| Crystal | Symmetry | Case | Theory | Formation energy [eV] |
|---|---|---|---|---|
| Ti₂ZnSn | P4/mmm | neutral titanium vacancy, pure-element reservoirs, 32-atom supercell | PET-MAD-S 1.6 (machine-learned potential) | 1.45 |